Calculated properties

formula, symmetry, system, functional, remark, result
(001)Si/Al2O3 structure, -, O atom (bonded to 3 Al at 1.79 to 1.85 Å; 2.3 Å from the defect's centre; 2.7 Å into the amorphous Al2O3 from the interface) at an O vacancy (charge +2; 2.8 Å into the amorphous Al2O3 from the interface) in a stack, PBEsol ΔSCF on HSE06 geometries, atoms' shifts narrowly missed their lab check; one small model of the interface; includes a wider rearrangement of the stack, "O 1s binding energy shift relative to the average inside the defect-free amorphous Al2O3 1.10 eV; initial-state contribution to the O 1s core-level shift relative to the mean line position inside defect-free amorphous Al2O3 1.27 eV; final-state term in ΔEB(O 1s), taking the interior mean of the defect-free amorphous Al2O3 as zero -0.17 eV"
"SiH3Cl* → SiH3* + Cl* on Ni-precovered, Si-terminated NiSi2(111) (15.6 Ni/nm²)", -, 1.15 nm² cell, rev-vdW-DF2, not checked against measurements, "energy change of the surface reaction, each species adsorbed on its own -0.17 eV"
bare (0001)-oriented Ru, -, "band of the Ru-C stretch of C bonded to O and Ru (one mode per cell) at the reacting site after the step CoCp(CO)2 → Co(C5H5)(CO)* + CO*, 1.0 nm² cell", DFT-PBEsol, not checked against measurements; the product may have lower forms, out-of-plane IR intensity per cell 1.3 km/mol
H2O* + O* → 2 OH* on the Al-terminated Ni2Al3(10-11) surface, -, -, harmonic transition-state theory on rev-vdW-DF2, this method missed its lab check on barriers, "log10 k_fwd (s⁻¹ per site, unit coverages) at 200 °C 10.6; log10 k_fwd (s⁻¹ per site, unit coverages) at 300 °C 10.8; log10 k_fwd (s⁻¹ per site, unit coverages) at 400 °C 10.9; log10 of the reverse reaction rate per site in s⁻¹ at unit coverages and 300 °C 4.9"
structurally distorted (100)-oriented cubic TaN with a bare surface, -, "surface Ta atom (bonded to 5 N, and to N of the adsorbate; 0.7 Å below the adsorbate-free surface's top heavy atom) beside intact adsorbed trisilylamine, coverage 0.65 per nm²", r2SCAN ΔSCF on r2SCAN+rVV10 geometries, "its lab check passed, but had no case like this; the thin slab distorts; the surface is metastable, as it has a lower form; the slab is probably too thin, so it may be 0.4 eV off; at best metastable, as a reacted form is lower; a bond of the surface opens", binding energy offset of the tantalum 4f7/2 photoemission peak from the substrate's own peak -0.25 eV; initial-state term of ΔEB(Ta 4f7/2) relative to the substrate line -0.40 eV; final-state relaxation term in BE(Ta 4f7/2) − BE(substrate Ta 4f7/2) 0.15 eV
electron ionization of gaseous Cr(CO)4(OH2) with neutral loss of Cr(CO)3(OH2) to leave CO⁺ and 2 free electrons, -, -, PBE0-D3(BJ)//ωB97X-D3(BJ), not checked against measurements, thermodynamic energy threshold E_thr at 0 K 15.63 eV
zirconium diboride, "P6/mmm, #191", "solute Na atoms, rich limits set by the pure elements or spontaneous vacancies, ignoring other compounds", RPBE on r2SCAN geometries, not checked against measurements; may not be converged with the cell's size; this route is in doubt, "activation energy for interstitial diffusion at equilibrium under Zr-rich conditions, referenced to the most stable site 8.09 eV; activation energy for interstitial diffusion at equilibrium under B-rich conditions, referenced to the most stable site 11.08 eV"
silicon–carbon bond rupture by HF together with a second HF in water for the Si(OSiH3)2(OH)–CH3 cluster representing a low-k organosilicate, -, "3 further explicit waters, etchant at 1 mol/L, its parts already together, associative path", ωB97M-V/SMD//B3LYP-D4, this method missed its lab check; the change with temperature is unreliable, Gibbs free energy of activation ΔG‡ at 80 °C for the greatest climb from the reactants or any previously reached minimum 187.9 kJ mol⁻¹; log10 of the Eyring rate constant per bond (s⁻¹) at 80 °C and 1 M preassociated etchant -14.9
excess La atom in non-crystalline Al3O3N, -, mean over cells' lowest sites, DFT (r2SCAN), not checked against measurements; a learned potential made the glass, transition level ε(3+/+) measured from the VBM 2.55 eV
"wurtzite ZnO doped with Y (4.17% of cation sites), charge-compensated by cation vacancies (2.08% of cation sites)", -, "stress-free, one quasi-random Zn45Y2O48 cell", DFT-PBEsol, not checked against measurements, unit-cell dimension a 3.246 Å; unit-cell parameter c 5.197 Å
tetragonal strontium titanate, "I4/mcm, #140", "Ru on the Ti site (RuTi), charge 0, spin 1, about C1 symmetry, nucleus: O with 1 Ti at 1.94 Å, 1 Ru at 1.99 Å and 4 Sr at 2.72 to 2.78 Å, 1.99 Å from the atom with the most spin", hybrid DFT (HSE06), some of the distortion may be the host's own, oxygen-17 hyperfine interaction tensor eigenvalue closest to zero 2.68 MHz; principal component of A(¹⁷O) with the second-largest magnitude 4.49 MHz; principal component of A(¹⁷O) with the largest absolute value -8.80 MHz; core-polarization contribution to the ¹⁷O isotropic hyperfine coupling constant 2.44 MHz
"Ni deposited on Ni(111) by thermal ALD, precursor Ni(dmap)2, co-reactant Si2H6", -, "doses: 10 Pa for 2 s then 100 Pa for 10 s, with 5 s purges, dmap: 1-dimethylamino-2-propoxide", a mean-field microkinetic model on r2SCAN+rVV10//rev-vdW-DF2 (worse than guessing on published processes), "this model missed its lab check; the model has no sink for the precursor's carbon, so any that stays limits growth; no growth of Ni, with solid SiC favoured; that may be false, as this functional puts deposition too far uphill", net growth per cycle of nickel at a deposition temperature of 200 °C 0.00 atoms/nm²; net growth per cycle of nickel at a deposition temperature of 300 °C 0.00 atoms/nm²; net growth per cycle of nickel at a deposition temperature of 400 °C 0.00 atoms/nm²
bare (100)-oriented TiN surface, -, "ordered monolayer of the carboxylic acid C19H38O2 (R-COOH → RCOO* + ½ H2, R = octadecyl), 4.48 molecules per nm², 2 per cell", optB88-vdW on rev-vdW-DF2 geometries, not checked against measurements, "per-molecule reaction energy ΔEr (from the uncoated surface and gaseous reactant, ΔEr < 0 favorable) -4.57 eV"
reaction Sc(Me-amd)Cp2* → Sc(Me-amd)(Cp)* + (Cp)* on Al/Sc-terminated Al3Sc(111) precovered with 6.9 H per nm², -, "2.03 nm² cell, Me-amd: N,N'-dimethylacetamidinate", rev-vdW-DF2, "this method missed its lab check on clean surfaces' barriers; the search may have missed a lower arrangement of the layer; the barrier may be far too high, as the top wasn't joined to the reactant; any barrier to entering the layer is left out; no saddle, as the path falls straight to the products", "apparent activation energy along the proposed path, relative to the reactant in the gas phase -0.27 eV"
gas-phase reaction between GaF3 and SiCl3 yielding GaF2 and SiCl3F by abstraction, -, -, PW6B95-D3(BJ)//ωB97X-D3(BJ), the same calculation in ωB97M-V missed its lab check on activation energies, activation enthalpy at 298 K relative to the separated reactants on the doublet surface -29.2 kJ mol⁻¹
an intermediate of the gas-phase ligand exchange Ir(EtCp)(CO)2 + AlCl3 → IrCl(CO)2 + Al(EtCp)Cl2, -, "singlet, with both the old and the new bonds", PBE0-D3(BJ)//ωB97X-D3(BJ), not checked against measurements, ΔH(298 K) relative to separated reactants -26.8 kJ mol⁻¹
(110) MgF2, -, "reaction Mg* + 2 F* + 2 H2O(g) → Mg vacancy + Mg(OH)2(g) + 2 HF(g) at a top Mg atom (originally bonded to 5 F), 1.58 nm² cell", rev-vdW-DF2//r2SCAN+rVV10, r2SCAN+rVV10 missed its lab check on which materials etch, energy change of the overall reaction per etched atom 6.78 eV
adsorbed Ni(CH2CHCH2)2 on Ni–Si-terminated NiSi(010) (lattice constants ordered b < a < c), -, -, detailed balance with unit sticking on r2SCAN+rVV10//rev-vdW-DF2, "the same calculation in rev-vdW-DF2 missed its lab check on binding energies; some starts fell apart, so it may be short-lived", lg(k_des/s⁻¹) at T = 200 °C -23.1; lg(k_des/s⁻¹) at T = 300 °C -15.8; lg(k_des/s⁻¹) at T = 400 °C -10.6
amorphous oxide with a metal composition of In:Ga:Zn = 5:1:6, -, "Zn atom (neighbours O at 1.95, 1.98 and 1.99 Å; H at 1.74 Å; nearest metal Zn at 2.75 Å; 1.74 Å from the defect) at an O vacancy holding one H (charge +1; as H on metal; the missing O was bonded to 3 In and 1 Zn; nearest metals Zn at 2.0 Å, In at 2.3 Å, In at 2.4 Å, In at 2.8 Å and In at 2.8 Å)", LAK ΔSCF on r2SCAN geometries, "not checked against measurements; a learned potential made the glass; without the cell's charged background, about 0.2 eV higher per unit of positive charge", zinc 2p core-level binding energy minus its mean value in the film without defects 0.45 eV
aminated monoclinic HfO2(001) with surface densities of 3.8 bridging NH2/nm² and 3.8 bridging OH/nm², -, "band of the antisymmetric N-H stretch of weakly hydrogen-bonded NH2 bonded to two Hf (one mode per cell) at the reacting site after the step N-H* + MoO2Cl2 → N-MoO2Cl* + HCl, 1.1 nm² cell", DFT-PBEsol, such values missed their lab check in r2SCAN+rVV10; the product may have lower forms, harmonic vibrational wavenumber ν̃ 3438 cm-1
rhombohedral barium titanate, "R3m, #160", Ir on the Ba site (IrBa), DFT (r2SCAN), -, iridium Bader net charge at a total defect charge of +5 2.28 e; iridium Bader net charge at a total defect charge of +4 2.10 e; iridium Bader net charge at a total defect charge of +3 1.85 e; iridium Bader net charge at a total defect charge of +1 1.35 e; iridium Bader net charge at a total defect charge of -1 0.63 e
cobalt atom replacing molybdenum next to a missing selenium atom in a free-standing 2H-MoSe2 monolayer, -, -, hybrid DFT (HSE06), a charge is only barely stable; such values missed their lab check, transition level ε(-/2-) measured from the VBM 1.93 eV; transition level ε(-/2-) measured down from the CBM 0.05 eV; ε(-1/-2) − E_vac -3.80 eV
amorphous oxide with a metal composition of In:Ga:Zn = 10:1:1, -, "O atom (neighbours Zn at 1.88 Å (which has 4 O), In at 2.08 Å (6 O), Zn at 2.11 Å (5 O), In at 2.40 Å (6 O); 2.57 Å from the defect) at interstitial H (charge -1; as H on metal; nearest metals Zn at 1.8 Å, In at 1.9 Å, In at 2.9 Å, In at 3.3 Å and In at 3.4 Å)", LAK ΔSCF on r2SCAN geometries, "not checked against measurements; a learned potential made the glass; the structure isn't a minimum in HSE06; usually not the lowest form at this charge; without the cell's charged background, about 0.2 eV higher per unit of positive charge", oxygen 1s core-level binding energy minus its mean value in the film without defects -0.67 eV
germanium, "Fd-3m, #227", "lead replacing germanium at the Shockley partial of 90° character, Burgers vector 1/6⟨112⟩, line along ⟨110⟩, glide plane (111), core structure: glide set, with the double-period reconstruction, one defect per 16.1 Å of line", HSE06 on r2SCAN geometries, not checked against measurements; an electronic state is unsure, "stable q (core site, EF − EV = Eg/2) 0.00 e; most stable charge state in the bulk with the Fermi level at mid-gap 0.00 e"